First-principles data

Within HSE06 hybrid DFT, a neutral Li interstitial in MgS in F-43m (54-atom cell, Mg-rich) (remark: doubtful: it includes the strain energy of another functional's geometry) is found to have a defect formation energy of 0.88 eV. Neutral interstitial H (Hᵢ) in sodium titanium oxide (Na₄TiO₄) in P-1 (36-atom cell, from the pure elements) was studied in r2SCAN+D3(BJ), where its defect formation energy equals 1.98 eV. Within r2SCAN+D4, a neutral Lu-on-Sr antisite defect (Lu_Sr) in strontium lutetium bismuth oxide (Sr₂LuBiO₆) in C2/m (30-atom cell, from the pure elements) is found to have a defect formation energy of -1.07 eV. A neutral Pd-on-Cr antisite defect (Pd_Cr) in intermetallic CrPd₆Sn in P4/mmm (32-atom cell, from the pure elements) was studied in DFT (PBEsol), where its defect formation energy equals 0.18 eV.